Cd₃InAsSe₂S in Pmm2, orthorhombic, bands: hse06, direction: fastest, kelvin: 300, field: 100, length: 50 by ensemble Monte Carlo (on r2SCAN's valleys corrected by HSE06) => peak electron drift velocity 2.07 10⁷ cm/s, field required for 90% of maximum electron velocity 14 kV/cm, field strength at which the electron drift velocity vd peaks 18 kV/cm, drop in electron drift velocity from its peak to its value at twice the peak field 31 %, average electron velocity over the first 50 nm at 100 kV/cm 4.42 10⁷ cm/s, Monte Carlo electron mobility along the field 1700 cm²/(V s)
ordered Mg₀.₅Zn₀.₅Be₂N₂ in P3̄m1, trigonal by r2SCAN => total magnetic moment per atom 0.00 μ_B/atom